Task: estimate the HSE06 result for K on Al's site in wurtzite AlN in P63mc (remark: the host's gap may be too narrow).
Answer: (2+/+) charge transition level above the VBM 0.53 eV, (2+/+) charge transition level below the CBM 5.07 eV, (+/0) charge transition level above the VBM 1.14 eV, (+/0) charge transition level below the CBM 4.46 eV, (0/−) charge transition level above the VBM 1.68 eV and (0/−) charge transition level below the CBM 3.91 eV

Q: What does DD-r2SCAN give for the complex formed by an iron substitutional on gallium and an oxygen substitutional on nitrogen in hexagonal gallium(III) nitride (in its lowest form at each charge) (remark: not checked against measurements)?
A: The (+/0) charge transition level above the VBM is 2.27 eV, the dε(+1/0)/dP, referenced to the VBM is 7 meV/GPa and the rate of change with pressure of EC − ET for the (+1/0) level is 30 meV/GPa.

Q: What does r2SCAN with HSE06 band edges + a polaron self-interaction correction give for a silver substitutional on zinc in ordered Mg0.25Zn0.75Se in #215 (an ordered alloy) (remark: less sure for a partly filled d or f shell; may be too deep; the host's gap may be too narrow; this method missed its lab check)?
A: The (0/−) charge transition level above the VBM is 0.86 eV and the (0/−) charge transition level below the CBM is 1.77 eV.

Q: What does r2SCAN+rVV10 on r2SCAN geometries give for an extra Ir atom in silicon-rich hydrogenated amorphous silicon nitride (SiN:H) with 13% H (mean over cells' lowest sites) (remark: not checked against measurements; the glass is a bond-switching model; a charge between them is left out, as it didn't stay on the guest; inside a band)?
A: The (3+/+) charge transition level above the VBM is -0.11 eV.

Q: What does HSE06 give for an arsenic vacancy in zinc-blende aluminum arsenide (net spin 1 μB at charge +2 and 0 μB at charge +1) (remark: one charge is never the lowest (negative U))?
A: The (2+/+) charge transition level above the VBM is 0.20 eV and the (2+/+) charge transition level below the CBM is 1.89 eV.

Q: What does r²SCAN give for the complex formed by substitutional silicon and a vacancy in C (carbon) in #227 (net spin 2 μB at charge 0 and 1 μB at charge -1) (remark: this method missed its lab check)?
A: The (0/−) charge transition level above the VBM is 1.06 eV and the (0/−) charge transition level below the CBM is 3.29 eV.

Task: estimate the DD-RSH-CAM result for an interstitial cobalt atom in fluorite cerium(IV) oxide (remark: a lower state may be missing; less sure for a partly filled d or f shell; r2SCAN misplaces the host's 4f levels; an unsure finite-size correction; this method missed its lab check).
Answer: (5+/4+) charge transition level above the VBM 0.61 eV and (5+/4+) charge transition level below the CBM 4.52 eV

Q: What does r²SCAN give for the complex formed by a zinc substitutional on aluminum and a zinc substitutional on aluminum in sapphire (aluminium oxide) (in its lowest form at each charge) (remark: the spin is unsure; its two charges lie on unlike sites or axes; not checked against measurements)?
A: The (+/0) charge transition level above the VBM is 0.28 eV, the dε(+1/0)/dP, referenced to the VBM is 2 meV/GPa and the rate of change with pressure of EC − ET for the (+1/0) level is 47 meV/GPa.

Task: estimate the HSE06 result for the complex formed by substitutional platinum and an interstitial lithium atom in diamond cubic silicon in #227 (in its lowest form at each charge) (remark: the spin is unsure).
Answer: (0/−) charge transition level above the VBM 0.92 eV, dε(0/-1)/dP, referenced to the VBM 3 meV/GPa and rate of change with pressure of EC − ET for the (0/-1) level -21 meV/GPa

Task: estimate the HSE06 + a hydrogenic model with r2SCAN's band mass result for Be on Al's site in Ga3AlP4 in P-43m (an ordered alloy) (remark: not checked against measurements).
Answer: (0/−) charge transition level above the VBM 0.08 eV and (0/−) charge transition level below the CBM 2.21 eV

Q: What does HSE06 give for the complex formed by a beryllium substitutional on boron and a beryllium substitutional on boron in BN (boron nitride) in #216 (in its lowest form at each charge) (remark: the spin is unsure; not checked against measurements)?
A: The (0/−) charge transition level above the VBM is 0.17 eV, the dε(0/-1)/dP, referenced to the VBM is 1 meV/GPa and the rate of change with pressure of EC − ET for the (0/-1) level is 3 meV/GPa.

Q: What does r2SCAN with HSE06 band edges give for Ce on Zr's site in ZrSiO4 in I41/amd (remark: less sure for a partly filled d or f shell; may be too deep; the host's gap may be too narrow; not checked against measurements)?
A: The (0/−) charge transition level above the VBM is 4.09 eV and the (0/−) charge transition level below the CBM is 2.36 eV.

Task: estimate the HSE06 result for a tungsten substitutional on boron in Al7BN8 in #8 (an ordered alloy) (remark: spin-orbit coupling matters here, and is left out; less sure for a partly filled d or f shell; the host's gap may be too narrow).
Answer: (3+/2+) charge transition level above the VBM 1.42 eV, (3+/2+) charge transition level below the CBM 3.62 eV, (2+/+) charge transition level above the VBM 1.95 eV, (2+/+) charge transition level below the CBM 3.09 eV, (+/0) charge transition level above the VBM 3.65 eV and (+/0) charge transition level below the CBM 1.39 eV

Task: estimate the HISS result for Sc on Si's site next to interstitial C in 4H-SiC in P63mc (on the quasi-cubic site of Si, net spin 0 μB at charge -1 and 1 μB at charge -2) (remark: this method missed its lab check).
Answer: (−/2−) charge transition level above the VBM 3.07 eV and (−/2−) charge transition level below the CBM 0.61 eV

Q: What does DD-RSH-CAM give for Ti on In's site in InAl3As4 in P-43m (an ordered alloy) (remark: less sure for a partly filled d or f shell; this method missed its lab check)?
A: The (+/0) charge transition level above the VBM is 0.39 eV, the (+/0) charge transition level below the CBM is 1.87 eV, the (0/−) charge transition level above the VBM is 1.52 eV and the (0/−) charge transition level below the CBM is 0.74 eV.

Task: estimate the r²SCAN result for the complex formed by a copper substitutional on zinc and a sulfur substitutional on oxygen in B4 zinc(II) oxide (in its lowest form at each charge) (remark: not checked against measurements).
Answer: (+/0) charge transition level above the VBM 0.17 eV, dε(+1/0)/dP, referenced to the VBM -6 meV/GPa and rate of change with pressure of EC − ET for the (+1/0) level 17 meV/GPa

Task: estimate the r²SCAN result for Co on Ti's site in rutile TiO2 in P42/mnm (net spin 4 μB at charge -1 and 3 μB at charge -2) (remark: the spin is unsure; a lower electronic state was found; depends on the cell's size; this method missed its lab check).
Answer: (−/2−) charge transition level above the VBM 0.88 eV and (−/2−) charge transition level below the CBM 1.34 eV

Task: estimate the r2SCAN+rVV10 result for an adatom of Ca on free-standing monolayer 2H-WS2 (remark: such values missed their lab check).
Answer: (2+/+) charge transition level above the VBM 0.43 eV, (2+/+) charge transition level below the CBM 1.54 eV and (+2/+1) transition level referenced to vacuum -5.52 eV

Q: What does r2SCAN+rVV10 on r2SCAN geometries give for W_i in amorphous GeS2 (mean over cells' lowest sites) (remark: not checked against measurements; a learned potential made the glass; the guest binds to a flaw of the glass in some cells; inside a band)?
A: The (4+/2+) charge transition level above the VBM is -0.99 eV.

Task: estimate the HSE06 result for an iridium substitutional on magnesium in ordered Mg0.5Zn0.5O in #26 (an ordered alloy) (remark: spin-orbit coupling matters here, and is left out; less sure for a partly filled d or f shell; the host's gap may be too narrow).
Answer: (3+/2+) charge transition level above the VBM 1.14 eV, (3+/2+) charge transition level below the CBM 2.72 eV, (2+/+) charge transition level above the VBM 1.71 eV, (2+/+) charge transition level below the CBM 2.16 eV, (+/0) charge transition level above the VBM 2.68 eV and (+/0) charge transition level below the CBM 1.19 eV

Q: What does DD-r2SCAN give for an interstitial iron atom in monoclinic hafnium dioxide (in its lowest form at each charge) (remark: not checked against measurements)?
A: The (3+/2+) charge transition level above the VBM is 2.10 eV, the dε(+3/+2)/dP, referenced to the VBM is 0 meV/GPa and the rate of change with pressure of EC − ET for the (+3/+2) level is 8 meV/GPa.

Q: What does PBEsol on r2SCAN geometries give for an extra Ga atom in hydrogenated amorphous silicon carbonitride (SiCN:H) with 21% H (mean over cells' lowest sites) (remark: not checked against measurements; the glass is a bond-switching model; the guest binds to a flaw of the glass in some cells; inside a band)?
A: The (3+/+) charge transition level above the VBM is -0.21 eV.

Task: estimate the DD-r2SCAN result for N on O's site in cubic Y2O3 in Ia-3 (net spin 2 μB at charge +3 and 1 μB at charge +2) (remark: it has rearranged away from the named sites; one charge is never the lowest (negative U)).
Answer: (3+/2+) charge transition level above the VBM 1.89 eV and (3+/2+) charge transition level below the CBM 4.93 eV

Q: What does HSE06 give for an interstitial boron atom in cristobalite-like germanium diselenide in #122 (remark: a lower state may be missing; the host's gap may be too narrow; this method missed its lab check)?
A: The (−/3−) charge transition level above the VBM is 2.10 eV and the (−/3−) charge transition level below the CBM is 0.35 eV.

Task: estimate the DD-RSH-CAM result for Pt on Zn's site in MgZn7Se8 in F-43m (an ordered alloy, on the 4b site with 4 Se neighbours at a mean 2.47 Å) (remark: spin-orbit coupling matters here, and is left out; less sure for a partly filled d or f shell; a charge may not be stable).
Answer: (−/2−) charge transition level above the VBM 3.02 eV and (−/2−) charge transition level below the CBM 0.18 eV

Task: estimate the r²SCAN result for the complex formed by an yttrium substitutional on calcium and a calcium vacancy in CaF2 (calcium fluoride) in #225 (in its lowest form at each charge) (remark: not checked against measurements).
Answer: (0/−) charge transition level above the VBM 0.52 eV, dε(0/-1)/dP, referenced to the VBM 32 meV/GPa and rate of change with pressure of EC − ET for the (0/-1) level 35 meV/GPa

Task: estimate the HISS result for the complex formed by a carbon substitutional on oxygen and an interstitial lithium atom in quartz (silicon dioxide) in #154 (net spin 0 μB at charge +3 and 1 μB at charge +2) (remark: the same atoms are lower as another defect; one charge is never the lowest (negative U); the pair isn't bound at some charges; an unsure charge correction; this method missed its lab check).
Answer: (3+/2+) charge transition level above the VBM 2.03 eV and (3+/2+) charge transition level below the CBM 6.95 eV

Q: What does DD-RSH-CAM give for a chromium substitutional on yttrium in rhombohedral yttrium oxyfluoride (remark: less sure for a partly filled d or f shell; the carriers may be the host's own; a charge may not be stable; the host's gap may be too wide; this method missed its lab check)?
A: The (3+/2+) charge transition level above the VBM is 0.97 eV, the (3+/2+) charge transition level below the CBM is 7.56 eV, the (−/2−) charge transition level above the VBM is 7.44 eV, the (−/2−) charge transition level below the CBM is 1.08 eV, the (2−/3−) charge transition level above the VBM is 8.03 eV and the (2−/3−) charge transition level below the CBM is 0.49 eV.

Q: What does G0W0 from r2SCAN + r2SCAN relaxation energies give for a niobium substitutional on gallium in ordered Ga0.25Al0.75P in #215 (an ordered alloy) (remark: less sure for a partly filled d or f shell; not converged with the cell's size; not checked against measurements)?
A: The (2+/+) charge transition level above the VBM is 0.59 eV.

Q: What does r2SCAN with HSE06 band edges + a polaron self-interaction correction give for a strontium substitutional on gallium in ordered Ga0.125Al0.875N in #8 (an ordered alloy) (remark: the host's gap may be too narrow; this method missed its lab check)?
A: The (0/−) charge transition level above the VBM is 1.73 eV and the (0/−) charge transition level below the CBM is 3.50 eV.

Task: estimate the r2SCAN+rVV10 with HSE06 band edges result for an interstitial carbon atom in 2H-molybdenum diselenide (remark: not converged with the cell's size; a lower state may be missing; a charge may not be stable).
Answer: (+/0) charge transition level above the VBM 0.07 eV and (+/0) charge transition level below the CBM 1.32 eV

Q: What does r²SCAN give for a titanium substitutional on hafnium in hafnon (hafnium orthosilicate) (net spin 0 μB at charge 0 and 1 μB at charge -1) (remark: this method missed its lab check)?
A: The (0/−) charge transition level above the VBM is 3.40 eV and the (0/−) charge transition level below the CBM is 2.60 eV.